We ran MS2 on tetragonal BaBi₂MnNb in I-4m2 (remark: doubtful: it includes the strain energy of another functional's geometry) and found that its ΔHf is -0.18 eV atom⁻¹.
When trigonal ordered SnPtS₀.₅Se₃.₅ in P3m1 is calculated with rev-vdW-DF2, the ΔHf is -0.36 eV atom⁻¹.
We ran DFT (PBEsol) on orthorhombic F₃FeNa in Cmcm (moments aligned ferromagnetically) and found that its ΔHf is -2.26 eV atom⁻¹.
We ran optB88-vdW on trigonal ordered InSe₀.₂₅S₀.₇₅ in P3m1 (remark: doubtful: it includes the strain energy of another functional's geometry) and found that its ΔHf is -0.61 eV atom⁻¹.
When YNbO4 in P-4m2 is calculated with DFT (LDA), the ΔHf is -3.42 eV atom⁻¹.
When orthorhombic PdPtSi₂ in Pmn2₁ is calculated with TPSS (remark: doubtful: it includes the strain energy of another functional's geometry), the ΔHf is -0.59 eV atom⁻¹.
When orthorhombic IrSSb in Pmn2₁ is calculated with PET-MAD-S 1.6+D3(BJ) (machine-learned potential), the ΔHf is -0.62 eV atom⁻¹.
When Pb2Mg3S4Se in Imm2 is calculated with DFT (PBEsol), the ΔHf is -0.91 eV atom⁻¹.
We ran rev-vdW-DF2 on trigonal ordered Si₂.₅Ge₀.₅C₂ in P3m1 and found that its ΔHf is -0.03 eV atom⁻¹.
We ran PBE+D3(BJ) on B1 OZn and found that its ΔHf is -1.34 eV atom⁻¹. As measured, OZn (P63mc) has a formation enthalpy of -83.17 kcal/mol (powder, 298 K, inactive, BET 0.5 m2/g).
When hexagonal N₂TaV in P-6 is calculated with DFT (PBEsol), the ΔHf is -1.26 eV atom⁻¹.
We ran PET-OMat-S (machine-learned potential) on HfNbCSi in R3m and found that its ΔHf is -0.58 eV atom⁻¹.
When KLiTa2O6 in R3 is calculated with SevenNet-l3i5+D3(BJ) (machine-learned potential), the ΔHf is -2.69 eV atom⁻¹.
We ran PET-MAD-S 1.6 (machine-learned potential) on trigonal Al₂Bi₃Ga in P3m1 and found that its ΔHf is -0.01 eV atom⁻¹.
When orthorhombic AlCuTi₂ in Pmmm is calculated with DFT (LDA) (remark: doubtful: it includes the strain energy of another functional's geometry), the ΔHf is -0.24 eV atom⁻¹.
When rhombohedral Mn₃O₆Se in R3 is calculated with LAK (remark: doubtful: it includes the strain energy of another functional's geometry), the ΔHf is -1.59 eV atom⁻¹.
When cubic AuZn₃ in Pm-3m is calculated with rSCAN, the ΔHf is -0.12 eV atom⁻¹. Experimentally, AuZn3 (Pm-3n) has a formation enthalpy of -93.8 kJ/mol, or -0.243 eV/atom (298 K).
We ran PBE+D3 on rhombohedral ordered In₀.₅Al₀.₅As₀.₅Sb₀.₅ in R3m and found that its ΔHf is -0.18 eV atom⁻¹.
We ran PET-MAD-S 1.6 (machine-learned potential) on cubic In₃Mg in Pm-3m and found that its ΔHf is -0.07 eV atom⁻¹.
When monoclinic ordered PbS₀.₂₅Se₀.₂₅Te₀.₅ in Pm is calculated with rSCAN (remark: doubtful: it includes the strain energy of another functional's geometry), the ΔHf is -0.54 eV atom⁻¹.
When cubic Ag₂InLu in Fm-3m is calculated with RPBE, the ΔHf is -0.29 eV atom⁻¹.
We ran DFT (PBE) on orthorhombic LaORbSe in Pmm2 and found that its ΔHf is -1.99 eV atom⁻¹.
When GeYSbS4 in I-4m2 is calculated with DFT (PBE), the ΔHf is -0.80 eV atom⁻¹.
We ran vdW-DF-C09 on cubic O₆SnSr₂Ti in Fm-3m and found that its ΔHf is -2.98 eV atom⁻¹.